Calculations on Rh2ZnTe4 (Fd-3m) with r²SCAN+rVV10 yield a vibrational free energy (50 K) of 27 meV/atom, a vibrational free energy (100 K) of 22 meV/atom, a vibrational free energy (200 K) of 1 meV/atom, a vibrational free energy (298 K) of -32 meV/atom, a vibrational free energy (600 K) of -175 meV/atom and a vibrational free energy (1000 K) of -424 meV/atom. Calculations on fluoborite (Mg3BO3F3) with r²SCAN yield a vibrational free energy (50 K) of 83 meV/atom, a vibrational free energy (100 K) of 83 meV/atom, a vibrational free energy (200 K) of 77 meV/atom, a vibrational free energy (298 K) of 65 meV/atom, a vibrational free energy (600 K) of -4 meV/atom and a vibrational free energy (1000 K) of -150 meV/atom. Calculations on LiLaO2 (P21/c) with r²SCAN yield a vibrational free energy (50 K) of 56 meV/atom, a vibrational free energy (100 K) of 54 meV/atom, a vibrational free energy (200 K) of 44 meV/atom, a vibrational free energy (298 K) of 26 meV/atom, a vibrational free energy (600 K) of -68 meV/atom and a vibrational free energy (1000 K) of -250 meV/atom. With r²SCAN+rVV10, we obtain for YB (Cmcm) a vibrational free energy (50 K) of 62 meV/atom, a vibrational free energy (100 K) of 60 meV/atom, a vibrational free energy (200 K) of 48 meV/atom, a vibrational free energy (298 K) of 29 meV/atom, a vibrational free energy (600 K) of -68 meV/atom and a vibrational free energy (1000 K) of -252 meV/atom. With r²SCAN, we obtain for CaTiTeO6 (P-31c) a vibrational free energy (50 K) of 73 meV/atom, a vibrational free energy (100 K) of 71 meV/atom, a vibrational free energy (200 K) of 64 meV/atom, a vibrational free energy (298 K) of 49 meV/atom, a vibrational free energy (600 K) of -30 meV/atom and a vibrational free energy (1000 K) of -190 meV/atom. Calculations on MoEuO4F (P21/c) with r²SCAN yield a vibrational free energy (50 K) of 64 meV/atom, a vibrational free energy (100 K) of 62 meV/atom, a vibrational free energy (200 K) of 50 meV/atom, a vibrational free energy (298 K) of 31 meV/atom, a vibrational free energy (600 K) of -66 meV/atom and a vibrational free energy (1000 K) of -250 meV/atom. With r²SCAN+rVV10, we obtain for (C4H8N10)Cl2·2H2O (P-1) a vibrational free energy (50 K) of 197 meV/atom, a vibrational free energy (100 K) of 196 meV/atom, a vibrational free energy (200 K) of 190 meV/atom, a vibrational free energy (298 K) of 179 meV/atom, a vibrational free energy (600 K) of 126 meV/atom and a vibrational free energy (1000 K) of 16 meV/atom. Calculations on YCo2Ge2 (I4/mmm) with r²SCAN yield a vibrational free energy (50 K) of 35 meV/atom, a vibrational free energy (100 K) of 32 meV/atom, a vibrational free energy (200 K) of 16 meV/atom, a vibrational free energy (298 K) of -10 meV/atom, a vibrational free energy (600 K) of -134 meV/atom and a vibrational free energy (1000 K) of -357 meV/atom. With r²SCAN, we obtain for AgSe2 (Pnnm) a vibrational free energy (50 K) of 20 meV/atom, a vibrational free energy (100 K) of 13 meV/atom, a vibrational free energy (200 K) of -16 meV/atom, a vibrational free energy (298 K) of -56 meV/atom, a vibrational free energy (600 K) of -223 meV/atom and a vibrational free energy (1000 K) of -504 meV/atom. Calculations on MnAs2S4 (C2/m) with r²SCAN+rVV10 yield a vibrational free energy (50 K) of 35 meV/atom, a vibrational free energy (100 K) of 31 meV/atom, a vibrational free energy (200 K) of 13 meV/atom, a vibrational free energy (298 K) of -16 meV/atom, a vibrational free energy (600 K) of -145 meV/atom and a vibrational free energy (1000 K) of -376 meV/atom. Calculations on BiNi2BP2O10 (P21/m) with r²SCAN+U yield a vibrational free energy (50 K) of 92 meV/atom, a vibrational free energy (100 K) of 91 meV/atom, a vibrational free energy (200 K) of 83 meV/atom, a vibrational free energy (298 K) of 70 meV/atom, a vibrational free energy (600 K) of -2 meV/atom and a vibrational free energy (1000 K) of -148 meV/atom. Calculations on iron cobaltite (Imma) with r²SCAN+U yield a vibrational free energy (50 K) of 72 meV/atom, a vibrational free energy (100 K) of 71 meV/atom, a vibrational free energy (200 K) of 64 meV/atom, a vibrational free energy (298 K) of 51 meV/atom, a vibrational free energy (600 K) of -24 meV/atom and a vibrational free energy (1000 K) of -179 meV/atom. Calculations on ilmenite-type nickel titanium oxide with r²SCAN+U yield a vibrational free energy (50 K) of 70 meV/atom, a vibrational free energy (100 K) of 70 meV/atom, a vibrational free energy (200 K) of 63 meV/atom, a vibrational free energy (298 K) of 50 meV/atom, a vibrational free energy (600 K) of -27 meV/atom and a vibrational free energy (1000 K) of -184 meV/atom. With r²SCAN+U, we obtain for NiZnMg14O16 (Pmmm) a vibrational free energy (50 K) of 72 meV/atom, a vibrational free energy (100 K) of 72 meV/atom, a vibrational free energy (200 K) of 67 meV/atom, a vibrational free energy (298 K) of 56 meV/atom, a vibrational free energy (600 K) of -14 meV/atom and a vibrational free energy (1000 K) of -162 meV/atom. Calculations on Li2MnF5 (C2/c) with r²SCAN+U yield a vibrational free energy (50 K) of 57 meV/atom, a vibrational free energy (100 K) of 55 meV/atom, a vibrational free energy (200 K) of 45 meV/atom, a vibrational free energy (298 K) of 27 meV/atom, a vibrational free energy (600 K) of -66 meV/atom and a vibrational free energy (1000 K) of -247 meV/atom. With r²SCAN+rVV10, we obtain for BiRb2Cs (Fm-3m) a vibrational free energy (50 K) of 6 meV/atom, a vibrational free energy (100 K) of -8 meV/atom, a vibrational free energy (200 K) of -54 meV/atom, a vibrational free energy (298 K) of -111 meV/atom, a vibrational free energy (600 K) of -332 meV/atom and a vibrational free energy (1000 K) of -686 meV/atom. Calculations on Na2Co(SeO4)2·2H2O (P-1) with r²SCAN+U yield a vibrational free energy (50 K) of 121 meV/atom, a vibrational free energy (100 K) of 119 meV/atom, a vibrational free energy (200 K) of 110 meV/atom, a vibrational free energy (298 K) of 95 meV/atom, a vibrational free energy (600 K) of 16 meV/atom and a vibrational free energy (1000 K) of -136 meV/atom. With r²SCAN+rVV10, we obtain for boron disulfide (P21/c) a vibrational free energy (50 K) of 75 meV/atom, a vibrational free energy (100 K) of 72 meV/atom, a vibrational free energy (200 K) of 60 meV/atom, a vibrational free energy (298 K) of 41 meV/atom, a vibrational free energy (600 K) of -52 meV/atom and a vibrational free energy (1000 K) of -229 meV/atom. Calculations on Zn(NH3)CO3 (Pna21) with r²SCAN+rVV10 yield a vibrational free energy (50 K) of 175 meV/atom, a vibrational free energy (100 K) of 174 meV/atom, a vibrational free energy (200 K) of 165 meV/atom, a vibrational free energy (298 K) of 152 meV/atom, a vibrational free energy (600 K) of 87 meV/atom and a vibrational free energy (1000 K) of -42 meV/atom. Calculations on Cu2BaSi2O7 (Pnma) with r²SCAN yield a vibrational free energy (50 K) of 79 meV/atom, a vibrational free energy (100 K) of 77 meV/atom, a vibrational free energy (200 K) of 68 meV/atom, a vibrational free energy (298 K) of 52 meV/atom, a vibrational free energy (600 K) of -31 meV/atom and a vibrational free energy (1000 K) of -195 meV/atom. With r²SCAN, we obtain for GaScLa2O6 (P21/c) a vibrational free energy (50 K) of 58 meV/atom, a vibrational free energy (100 K) of 57 meV/atom, a vibrational free energy (200 K) of 46 meV/atom, a vibrational free energy (298 K) of 28 meV/atom, a vibrational free energy (600 K) of -65 meV/atom and a vibrational free energy (1000 K) of -245 meV/atom. Calculations on CuInSeS (Cc) with r²SCAN yield a vibrational free energy (50 K) of 29 meV/atom, a vibrational free energy (100 K) of 24 meV/atom, a vibrational free energy (200 K) of 2 meV/atom, a vibrational free energy (298 K) of -30 meV/atom, a vibrational free energy (600 K) of -173 meV/atom and a vibrational free energy (1000 K) of -423 meV/atom. With r²SCAN, we obtain for wurtzite indium(III) nitride a vibrational free energy (50 K) of 62 meV/atom, a vibrational free energy (100 K) of 59 meV/atom, a vibrational free energy (200 K) of 48 meV/atom, a vibrational free energy (298 K) of 28 meV/atom, a vibrational free energy (600 K) of -68 meV/atom and a vibrational free energy (1000 K) of -250 meV/atom. Calculations on double perovskite OsPr2LiO6 with r²SCAN yield a vibrational free energy (50 K) of 61 meV/atom, a vibrational free energy (100 K) of 59 meV/atom, a vibrational free energy (200 K) of 49 meV/atom, a vibrational free energy (298 K) of 31 meV/atom, a vibrational free energy (600 K) of -60 meV/atom and a vibrational free energy (1000 K) of -238 meV/atom.